Relaxed structures from a DFT study of B on Si's site at the Si core of the Frank partial of vacancy type in SiC (P63mc)

They can include metastable forms and reference structures, such as a clean host or a free molecule. Learned potentials proposed many of the starting structures, and made any amorphous part.

The defect in the perfect supercell (BC384Si383, charge -1), relaxed in r2SCAN:
768
Lattice="15.992 -20.1532 0 15.992 20.1532 0 0 0 12.3107" pbc="T T T"
B 15.992 -20.144 0
C 15.992 -18.379 -0.001
Si 17.735 -17.674 0
C 17.762 -15.757 0
Si 15.992 -15.128 0
C 10.662 -13.229 0
C 15.992 -13.232 0
C 21.322 -13.229 0
Si 14.217 -12.603 0
Si 19.543 -12.602 0
C 8.885 -10.702 0
C 14.215 -10.704 0
C 19.546 -10.704 0
Si 10.662 -10.08 0
Si 15.992 -10.082 0
Si 21.322 -10.08 0
C 10.661 -8.19 0
C 15.992 -8.191 0
C 21.323 -8.19 0
Si 7.106 -7.557 0
Si 12.438 -7.559 0
Si 17.769 -7.56 0
Si 23.1 -7.558 0
C 7.106 -5.663 0
C 12.438 -5.664 0
C 17.769 -5.664 0
C 23.1 -5.663 0
Si 5.326 -5.035 0
Si 10.66 -5.04 0
Si 15.992 -5.041 0
Si 21.324 -5.04 0
Si 26.657 -5.036 0
C 10.66 -3.151 0
C 15.992 -3.151 0
C 21.324 -3.151 0
C 26.657 -3.15 0
C 5.328 -3.149 0
Si 3.546 -2.511 0
Si 8.881 -2.519 0
Si 14.214 -2.52 0
Si 19.548 -2.52 0
Si 24.883 -2.519 0
C 3.551 -0.622 0
C 8.882 -0.625 0
C 14.215 -0.625 0
C 19.547 -0.625 0
C 24.883 -0.625 0
C 30.325 -0.584 0
Si 5.318 -0.002 0
Si 10.658 -0.002 0
Si 15.992 -0.001 0
Si 21.326 -0.002 0
Si 26.668 -0.003 0
C 5.329 1.887 0
C 10.66 1.887 0
C 15.992 1.887 0
C 21.324 1.887 0
C 26.656 1.887 0
Si 7.102 2.517 0
Si 12.436 2.518 0
Si 17.77 2.518 0
Si 23.103 2.517 0
Si 28.44 2.511 0
C 7.106 4.413 0
C 12.438 4.413 0
C 17.769 4.413 0
C 23.1 4.413 0
C 28.43 4.41 0
Si 5.327 5.033 0
Si 10.66 5.037 0
Si 15.992 5.038 0
Si 21.325 5.037 0
Si 26.658 5.033 0
C 10.661 6.926 0
C 15.992 6.926 0
C 21.323 6.926 0
Si 8.883 7.556 0
Si 14.215 7.558 0
Si 19.546 7.558 0
Si 24.879 7.555 0
C 8.885 9.451 0
C 14.215 9.452 0
C 19.546 9.452 0
Si 10.662 10.077 0
Si 15.992 10.078 0
Si 21.322 10.077 0
C 10.662 11.965 0
C 15.992 11.965 0
C 21.322 11.966 0
Si 12.44 12.6 0
Si 17.768 12.6 0
C 12.44 14.492 0
C 17.768 14.49 0
Si 15.992 15.122 0
C 15.993 16.991 0
Si 14.246 17.679 0
C 0.829 -0.584 1.439
Si 15.121 -17.674 1.51
C 15.108 -15.757 1.533
Si 13.334 -15.129 1.537
Si 18.651 -15.129 1.534
C 13.329 -13.233 1.538
C 18.656 -13.233 1.538
Si 11.553 -12.601 1.539
Si 16.879 -12.603 1.538
C 11.551 -10.704 1.539
C 16.88 -10.704 1.539
C 22.211 -10.702 1.539
Si 7.996 -10.078 1.539
Si 13.328 -10.081 1.539
Si 18.657 -10.081 1.539
C 7.995 -8.189 1.539
C 13.327 -8.19 1.539
C 18.657 -8.19 1.539
C 23.989 -8.189 1.539
Si 9.772 -7.559 1.539
Si 15.103 -7.56 1.539
Si 20.434 -7.559 1.539
Si 25.766 -7.556 1.539
C 9.772 -5.663 1.539
C 15.103 -5.664 1.539
C 20.434 -5.664 1.539
C 25.766 -5.663 1.539
Si 7.993 -5.038 1.539
Si 13.326 -5.04 1.539
Si 18.658 -5.04 1.539
Si 23.991 -5.039 1.539
C 7.994 -3.15 1.539
C 13.326 -3.151 1.539
C 18.658 -3.151 1.539
C 23.99 -3.151 1.538
C 2.656 -3.142 1.536
C 29.327 -3.142 1.533
Si 6.213 -2.518 1.538
Si 11.548 -2.52 1.539
Si 16.881 -2.52 1.539
Si 22.215 -2.52 1.539
Si 27.554 -2.514 1.535
C 6.215 -0.625 1.538
C 11.549 -0.625 1.539
C 16.881 -0.625 1.539
C 22.214 -0.625 1.539
C 27.563 -0.623 1.531
Si 2.616 -0.004 1.516
Si 7.989 -0.002 1.539
Si 13.325 -0.002 1.539
Si 18.659 -0.001 1.539
Si 23.995 -0.002 1.538
Si 29.365 -0.004 1.51
C 2.662 1.886 1.537
C 7.994 1.887 1.539
C 13.326 1.887 1.539
C 18.658 1.887 1.539
C 23.99 1.887 1.539
C 29.322 1.886 1.538
Si 4.431 2.513 1.536
Si 9.769 2.518 1.539
Si 15.103 2.519 1.539
Si 20.436 2.518 1.539
Si 25.771 2.516 1.538
C 4.44 4.411 1.538
C 9.772 4.413 1.539
C 15.103 4.413 1.539
C 20.435 4.413 1.539
C 25.766 4.412 1.539
Si 7.993 5.035 1.539
Si 13.326 5.037 1.539
Si 18.658 5.037 1.539
Si 23.991 5.036 1.539
C 7.996 6.925 1.539
C 13.327 6.926 1.539
C 18.657 6.926 1.539
C 23.988 6.925 1.539
Si 6.218 7.555 1.539
Si 11.549 7.557 1.539
Si 16.881 7.558 1.539
Si 22.212 7.557 1.539
C 11.55 9.452 1.539
C 16.88 9.452 1.539
C 22.211 9.452 1.539
Si 7.996 10.075 1.539
Si 13.327 10.078 1.539
Si 18.657 10.078 1.539
C 13.327 11.965 1.539
C 18.657 11.965 1.539
Si 15.104 12.6 1.539
Si 20.432 12.6 1.539
C 15.104 14.49 1.538
C 20.431 14.493 1.539
Si 13.332 15.126 1.535
Si 18.651 15.126 1.537
Si 16.865 17.679 1.514
Si 0.004 -0.005 3.029
C 15.992 -18.267 3.076
Si 17.765 -17.642 3.073
C 17.769 -15.744 3.078
Si 15.99 -15.129 3.072
C 10.662 -13.229 3.078
C 15.991 -13.233 3.076
C 21.322 -13.229 3.077
Si 14.216 -12.602 3.077
Si 19.543 -12.601 3.076
C 8.885 -10.702 3.078
C 14.215 -10.704 3.078
C 19.546 -10.704 3.077
Si 10.662 -10.08 3.077
Si 15.992 -10.081 3.077
Si 21.322 -10.08 3.078
C 10.661 -8.19 3.078
C 15.992 -8.191 3.078
C 21.323 -8.19 3.078
Si 7.106 -7.557 3.078
Si 12.438 -7.559 3.078
Si 17.769 -7.56 3.078
Si 23.1 -7.558 3.078
C 7.106 -5.663 3.077
C 12.438 -5.664 3.078
C 17.769 -5.664 3.078
C 23.1 -5.663 3.078
Si 5.326 -5.036 3.077
Si 10.66 -5.04 3.078
Si 15.992 -5.041 3.078
Si 21.324 -5.04 3.078
Si 26.658 -5.036 3.076
C 10.66 -3.151 3.078
C 15.992 -3.151 3.078
C 21.324 -3.151 3.078
C 5.326 -3.149 3.077
C 26.658 -3.149 3.075
Si 3.543 -2.514 3.072
Si 8.881 -2.52 3.078
Si 14.214 -2.52 3.078
Si 19.548 -2.52 3.078
Si 24.883 -2.519 3.076
C 3.535 -0.623 3.066
C 8.882 -0.625 3.078
C 14.215 -0.625 3.078
C 19.547 -0.625 3.078
C 24.885 -0.624 3.075
C 30.208 -0.622 3.077
Si 5.313 -0.003 3.071
Si 10.658 -0.002 3.078
Si 15.992 -0.001 3.078
Si 21.326 -0.002 3.077
Si 26.67 -0.002 3.07
C 5.327 1.887 3.076
C 10.66 1.887 3.078
C 15.992 1.887 3.078
C 21.324 1.887 3.078
C 26.657 1.887 3.076
Si 7.101 2.516 3.077
Si 12.436 2.518 3.078
Si 17.77 2.518 3.078
Si 23.103 2.517 3.077
Si 28.44 2.513 3.072
C 7.106 4.412 3.077
C 12.438 4.413 3.078
C 17.769 4.413 3.078
C 23.1 4.413 3.078
C 28.432 4.411 3.077
Si 5.327 5.034 3.076
Si 10.66 5.037 3.078
Si 15.992 5.038 3.078
Si 21.325 5.037 3.078
Si 26.658 5.033 3.077
C 10.661 6.926 3.078
C 15.992 6.926 3.078
C 21.323 6.926 3.078
Si 8.883 7.556 3.078
Si 14.215 7.558 3.078
Si 19.546 7.558 3.078
Si 24.878 7.555 3.077
C 8.885 9.452 3.078
C 14.215 9.452 3.078
C 19.546 9.452 3.078
Si 10.662 10.077 3.078
Si 15.992 10.078 3.078
Si 21.322 10.077 3.077
C 10.662 11.965 3.078
C 15.992 11.965 3.078
C 21.322 11.965 3.077
Si 12.44 12.6 3.077
Si 17.768 12.6 3.077
C 12.441 14.493 3.075
C 17.768 14.493 3.077
Si 15.993 15.127 3.073
C 15.995 17.012 3.07
Si 14.219 17.642 3.074
Si 15.107 -17.642 4.611
C 15.104 -15.743 4.616
Si 13.329 -15.121 4.615
Si 18.654 -15.121 4.615
C 13.327 -13.229 4.616
C 18.657 -13.229 4.616
Si 11.551 -12.599 4.616
Si 16.879 -12.602 4.615
C 11.55 -10.703 4.617
C 16.88 -10.704 4.616
C 22.211 -10.702 4.617
Si 7.996 -10.078 4.616
Si 13.327 -10.081 4.616
Si 18.657 -10.081 4.616
C 7.995 -8.189 4.616
C 13.327 -8.19 4.617
C 18.657 -8.191 4.616
C 23.989 -8.189 4.617
Si 9.772 -7.558 4.616
Si 15.104 -7.56 4.617
Si 20.434 -7.559 4.617
Si 25.766 -7.556 4.616
C 9.772 -5.663 4.616
C 15.103 -5.664 4.617
C 20.435 -5.664 4.617
C 25.767 -5.662 4.616
Si 7.993 -5.039 4.616
Si 13.326 -5.04 4.617
Si 18.658 -5.04 4.617
Si 23.991 -5.038 4.616
C 2.664 -3.15 4.615
C 7.993 -3.15 4.616
C 13.326 -3.151 4.617
C 18.658 -3.151 4.617
C 23.99 -3.15 4.616
C 29.321 -3.149 4.616
Si 6.212 -2.518 4.615
Si 11.548 -2.52 4.617
Si 16.881 -2.52 4.617
Si 22.215 -2.52 4.616
Si 27.547 -2.517 4.615
C 0.884 -0.623 4.602
C 6.211 -0.624 4.614
C 11.548 -0.625 4.617
C 16.881 -0.625 4.617
C 22.215 -0.625 4.616
C 27.546 -0.624 4.616
Si 2.657 -0.003 4.611
Si 7.988 -0.002 4.615
Si 13.325 -0.002 4.617
Si 18.659 -0.001 4.617
Si 23.995 -0.002 4.615
Si 29.327 -0.002 4.611
C 2.664 1.887 4.616
C 7.993 1.887 4.616
C 13.326 1.887 4.617
C 18.658 1.887 4.617
C 23.99 1.887 4.616
C 29.32 1.887 4.616
Si 4.437 2.516 4.615
Si 9.769 2.518 4.616
Si 15.103 2.519 4.617
Si 20.436 2.518 4.617
Si 25.771 2.516 4.615
C 4.441 4.412 4.616
C 9.772 4.413 4.617
C 15.103 4.413 4.617
C 20.435 4.413 4.617
C 25.766 4.412 4.616
Si 7.993 5.036 4.616
Si 13.326 5.037 4.617
Si 18.658 5.037 4.617
Si 23.991 5.035 4.616
C 7.995 6.925 4.616
C 13.327 6.926 4.617
C 18.657 6.926 4.617
C 23.989 6.925 4.616
Si 6.217 7.555 4.616
Si 11.549 7.558 4.617
Si 16.881 7.558 4.617
Si 22.212 7.557 4.616
C 11.55 9.452 4.617
C 16.88 9.452 4.617
C 22.211 9.452 4.616
Si 7.996 10.075 4.617
Si 13.327 10.079 4.616
Si 18.657 10.078 4.616
C 13.328 11.966 4.616
C 18.657 11.965 4.616
Si 15.105 12.601 4.616
Si 20.433 12.598 4.616
C 15.106 14.494 4.615
C 20.433 14.491 4.616
Si 13.329 15.119 4.615
Si 18.655 15.118 4.616
Si 16.878 17.64 4.61
C 15.992 -18.267 6.155
Si 17.767 -17.639 6.155
C 17.769 -15.741 6.155
Si 15.991 -15.122 6.155
C 10.662 -13.228 6.155
C 15.992 -13.23 6.155
C 21.322 -13.228 6.155
Si 14.215 -12.6 6.155
Si 19.544 -12.6 6.155
C 8.884 -10.702 6.155
C 14.215 -10.703 6.155
C 19.546 -10.703 6.155
Si 10.662 -10.079 6.155
Si 15.992 -10.081 6.155
Si 21.322 -10.08 6.155
C 10.661 -8.19 6.155
C 15.992 -8.191 6.155
C 21.323 -8.19 6.155
Si 7.106 -7.557 6.155
Si 12.438 -7.559 6.155
Si 17.769 -7.56 6.155
Si 23.101 -7.558 6.155
C 7.106 -5.663 6.155
C 12.437 -5.664 6.155
C 17.769 -5.664 6.155
C 23.101 -5.663 6.155
Si 5.328 -5.037 6.155
Si 10.659 -5.04 6.155
Si 15.992 -5.041 6.155
Si 21.324 -5.04 6.155
Si 26.657 -5.037 6.155
C 5.328 -3.15 6.155
C 10.659 -3.151 6.155
C 15.992 -3.151 6.155
C 21.324 -3.151 6.155
C 26.656 -3.15 6.155
Si 3.548 -2.518 6.155
Si 8.88 -2.519 6.155
Si 14.214 -2.52 6.155
Si 19.548 -2.52 6.155
Si 24.881 -2.519 6.155
C 3.548 -0.624 6.155
C 8.879 -0.625 6.155
C 14.215 -0.625 6.155
C 19.548 -0.625 6.155
C 24.88 -0.625 6.155
C 30.208 -0.624 6.155
Si 0.002 -0.003 6.155
Si 5.322 -0.002 6.155
Si 10.656 -0.002 6.155
Si 15.992 -0.001 6.155
Si 21.327 -0.002 6.155
Si 26.66 -0.002 6.155
C 5.328 1.887 6.155
C 10.66 1.887 6.155
C 15.992 1.887 6.155
C 21.324 1.887 6.155
C 26.656 1.887 6.155
Si 7.103 2.517 6.155
Si 12.436 2.518 6.155
Si 17.77 2.519 6.155
Si 23.104 2.517 6.155
Si 28.436 2.515 6.155
C 7.106 4.413 6.155
C 12.438 4.413 6.155
C 17.769 4.413 6.155
C 23.101 4.413 6.155
C 28.431 4.412 6.155
Si 5.327 5.034 6.155
Si 10.659 5.037 6.155
Si 15.992 5.038 6.155
Si 21.325 5.037 6.155
Si 26.656 5.034 6.155
C 10.661 6.926 6.155
C 15.992 6.926 6.155
C 21.323 6.926 6.155
Si 8.883 7.556 6.155
Si 14.215 7.558 6.155
Si 19.546 7.558 6.155
Si 24.878 7.555 6.155
C 8.885 9.451 6.155
C 14.215 9.453 6.155
C 19.546 9.452 6.155
Si 10.662 10.077 6.155
Si 15.992 10.079 6.155
Si 21.323 10.076 6.155
C 10.662 11.965 6.155
C 15.992 11.966 6.155
C 21.322 11.964 6.155
Si 12.44 12.599 6.155
Si 17.769 12.599 6.155
C 12.44 14.492 6.155
C 17.769 14.491 6.155
Si 15.992 15.121 6.155
C 15.994 17.006 6.155
Si 14.217 17.637 6.155
Si 15.107 -17.642 7.7
C 15.104 -15.743 7.695
Si 13.329 -15.121 7.695
Si 18.654 -15.121 7.695
C 13.327 -13.229 7.694
C 18.657 -13.229 7.694
Si 11.551 -12.599 7.694
Si 16.879 -12.602 7.695
C 11.55 -10.703 7.694
C 16.88 -10.704 7.695
C 22.211 -10.702 7.694
Si 7.996 -10.078 7.694
Si 13.327 -10.081 7.694
Si 18.657 -10.081 7.695
C 7.995 -8.189 7.694
C 13.327 -8.19 7.694
C 18.657 -8.191 7.694
C 23.989 -8.189 7.694
Si 9.772 -7.558 7.694
Si 15.103 -7.56 7.694
Si 20.434 -7.559 7.694
Si 25.766 -7.556 7.695
C 9.772 -5.663 7.694
C 15.103 -5.664 7.694
C 20.435 -5.664 7.694
C 25.767 -5.662 7.695
Si 7.993 -5.039 7.695
Si 13.326 -5.04 7.694
Si 18.658 -5.04 7.694
Si 23.991 -5.038 7.695
C 2.664 -3.15 7.695
C 7.993 -3.15 7.695
C 13.326 -3.151 7.694
C 18.658 -3.151 7.694
C 23.99 -3.15 7.695
C 29.321 -3.149 7.695
Si 6.212 -2.518 7.695
Si 11.548 -2.52 7.694
Si 16.881 -2.52 7.694
Si 22.215 -2.52 7.695
Si 27.547 -2.517 7.695
C 0.884 -0.623 7.708
C 6.211 -0.624 7.697
C 11.548 -0.625 7.694
C 16.881 -0.625 7.694
C 22.215 -0.625 7.695
C 27.546 -0.624 7.695
Si 2.657 -0.003 7.7
Si 7.988 -0.002 7.695
Si 13.325 -0.002 7.694
Si 18.659 -0.001 7.694
Si 23.995 -0.002 7.696
Si 29.327 -0.002 7.699
C 2.664 1.887 7.695
C 7.993 1.887 7.695
C 13.326 1.887 7.694
C 18.658 1.887 7.694
C 23.99 1.887 7.695
C 29.32 1.887 7.694
Si 4.437 2.516 7.695
Si 9.769 2.518 7.694
Si 15.103 2.519 7.694
Si 20.436 2.518 7.694
Si 25.771 2.516 7.695
C 4.441 4.412 7.694
C 9.772 4.413 7.694
C 15.103 4.413 7.694
C 20.435 4.413 7.694
C 25.766 4.412 7.695
Si 7.993 5.036 7.695
Si 13.326 5.037 7.694
Si 18.658 5.037 7.694
Si 23.991 5.035 7.694
C 7.995 6.925 7.694
C 13.326 6.926 7.694
C 18.657 6.926 7.694
C 23.989 6.925 7.694
Si 6.217 7.555 7.695
Si 11.549 7.558 7.694
Si 16.881 7.558 7.694
Si 22.212 7.557 7.694
C 11.55 9.452 7.694
C 16.88 9.452 7.694
C 22.211 9.452 7.694
Si 7.996 10.075 7.694
Si 13.327 10.079 7.694
Si 18.657 10.078 7.694
C 13.328 11.966 7.695
C 18.657 11.965 7.695
Si 15.105 12.601 7.695
Si 20.433 12.598 7.694
C 15.106 14.494 7.696
C 20.433 14.491 7.694
Si 13.329 15.119 7.695
Si 18.655 15.118 7.695
Si 16.878 17.64 7.701
C 15.991 -18.267 9.234
Si 17.765 -17.642 9.238
C 17.769 -15.744 9.232
Si 15.99 -15.129 9.239
C 10.662 -13.229 9.233
C 15.991 -13.233 9.234
C 21.322 -13.229 9.233
Si 14.216 -12.602 9.234
Si 19.543 -12.601 9.235
C 8.885 -10.702 9.233
C 14.215 -10.704 9.233
C 19.546 -10.704 9.233
Si 10.662 -10.08 9.233
Si 15.992 -10.081 9.233
Si 21.322 -10.08 9.233
C 10.661 -8.19 9.233
C 15.992 -8.191 9.233
C 21.323 -8.19 9.233
Si 7.106 -7.557 9.233
Si 12.438 -7.559 9.233
Si 17.769 -7.56 9.233
Si 23.1 -7.558 9.233
C 7.106 -5.663 9.233
C 12.438 -5.664 9.233
C 17.769 -5.664 9.233
C 23.1 -5.663 9.233
Si 5.326 -5.036 9.234
Si 10.66 -5.04 9.233
Si 15.992 -5.041 9.233
Si 21.324 -5.04 9.233
Si 26.657 -5.036 9.234
C 10.66 -3.151 9.233
C 15.992 -3.151 9.233
C 21.324 -3.151 9.233
C 5.326 -3.149 9.234
C 26.658 -3.149 9.235
Si 3.543 -2.514 9.239
Si 8.881 -2.519 9.233
Si 14.214 -2.52 9.233
Si 19.548 -2.52 9.233
Si 24.883 -2.519 9.234
C 3.535 -0.623 9.245
C 8.882 -0.625 9.233
C 14.215 -0.625 9.233
C 19.547 -0.625 9.233
C 24.885 -0.624 9.236
C 30.208 -0.622 9.233
Si 5.313 -0.002 9.239
Si 10.658 -0.002 9.233
Si 15.992 -0.001 9.233
Si 21.326 -0.002 9.233
Si 26.67 -0.003 9.241
C 5.327 1.887 9.234
C 10.66 1.887 9.233
C 15.992 1.887 9.233
C 21.324 1.887 9.233
C 26.657 1.887 9.234
Si 7.101 2.516 9.234
Si 12.436 2.518 9.233
Si 17.77 2.519 9.233
Si 23.103 2.517 9.233
Si 28.44 2.513 9.238
C 7.106 4.412 9.233
C 12.438 4.413 9.233
C 17.769 4.413 9.233
C 23.1 4.413 9.233
C 28.432 4.411 9.233
Si 5.327 5.034 9.235
Si 10.66 5.037 9.233
Si 15.992 5.038 9.233
Si 21.325 5.037 9.233
Si 26.658 5.033 9.234
C 10.661 6.926 9.233
C 15.992 6.926 9.233
C 21.323 6.926 9.233
Si 8.883 7.557 9.233
Si 14.215 7.558 9.233
Si 19.546 7.558 9.233
Si 24.878 7.555 9.233
C 8.885 9.452 9.233
C 14.215 9.452 9.233
C 19.546 9.452 9.233
Si 10.662 10.077 9.233
Si 15.992 10.078 9.233
Si 21.322 10.077 9.233
C 10.662 11.965 9.233
C 15.992 11.965 9.233
C 21.322 11.965 9.233
Si 12.44 12.6 9.234
Si 17.768 12.6 9.234
C 12.441 14.494 9.235
C 17.768 14.493 9.234
Si 15.993 15.127 9.238
C 15.994 17.012 9.241
Si 14.219 17.642 9.237
Si 0.004 -0.004 9.282
Si 15.121 -17.674 10.8
C 15.107 -15.757 10.778
Si 13.334 -15.129 10.774
Si 18.651 -15.129 10.776
C 13.329 -13.233 10.772
C 18.656 -13.233 10.773
Si 11.553 -12.601 10.772
Si 16.879 -12.603 10.773
C 11.551 -10.704 10.772
C 16.881 -10.704 10.772
C 22.211 -10.702 10.772
Si 7.996 -10.078 10.772
Si 13.328 -10.081 10.772
Si 18.657 -10.081 10.772
C 7.995 -8.189 10.772
C 13.327 -8.19 10.772
C 18.657 -8.19 10.772
C 23.989 -8.189 10.772
Si 9.772 -7.559 10.772
Si 15.103 -7.56 10.772
Si 20.434 -7.559 10.772
Si 25.766 -7.556 10.772
C 9.772 -5.663 10.772
C 15.103 -5.664 10.772
C 20.434 -5.664 10.772
C 25.766 -5.663 10.772
Si 7.993 -5.038 10.772
Si 13.326 -5.04 10.772
Si 18.658 -5.04 10.772
Si 23.991 -5.039 10.772
C 7.994 -3.15 10.772
C 13.326 -3.151 10.772
C 18.658 -3.151 10.772
C 23.99 -3.151 10.772
C 2.656 -3.142 10.775
C 29.327 -3.141 10.778
Si 6.213 -2.518 10.773
Si 11.548 -2.52 10.772
Si 16.881 -2.52 10.772
Si 22.215 -2.52 10.772
Si 27.554 -2.514 10.775
C 6.215 -0.625 10.773
C 11.549 -0.625 10.772
C 16.881 -0.625 10.772
C 22.214 -0.625 10.772
C 27.563 -0.623 10.779
Si 2.615 -0.004 10.794
Si 7.989 -0.002 10.772
Si 13.325 -0.002 10.772
Si 18.659 -0.001 10.772
Si 23.995 -0.002 10.773
Si 29.365 -0.004 10.801
C 2.663 1.886 10.773
C 7.994 1.887 10.772
C 13.326 1.887 10.772
C 18.658 1.887 10.772
C 23.99 1.887 10.772
C 29.322 1.886 10.772
Si 4.431 2.513 10.774
Si 9.769 2.518 10.772
Si 15.103 2.519 10.772
Si 20.436 2.518 10.772
Si 25.771 2.516 10.773
C 4.44 4.411 10.773
C 9.772 4.413 10.772
C 15.103 4.413 10.772
C 20.435 4.413 10.772
C 25.766 4.412 10.772
Si 7.993 5.036 10.772
Si 13.326 5.037 10.772
Si 18.658 5.037 10.772
Si 23.991 5.036 10.772
C 7.996 6.925 10.772
C 13.327 6.926 10.772
C 18.657 6.926 10.772
C 23.988 6.925 10.772
Si 6.218 7.555 10.772
Si 11.549 7.557 10.772
Si 16.881 7.558 10.772
Si 22.212 7.557 10.772
C 11.55 9.452 10.772
C 16.88 9.452 10.772
C 22.211 9.452 10.772
Si 7.996 10.075 10.772
Si 13.327 10.078 10.772
Si 18.657 10.078 10.772
C 13.327 11.965 10.772
C 18.657 11.965 10.772
Si 15.104 12.6 10.772
Si 20.432 12.6 10.772
C 15.104 14.49 10.772
C 20.431 14.493 10.772
Si 13.332 15.127 10.775
Si 18.651 15.126 10.774
Si 16.865 17.679 10.797
C 0.829 -0.584 10.871
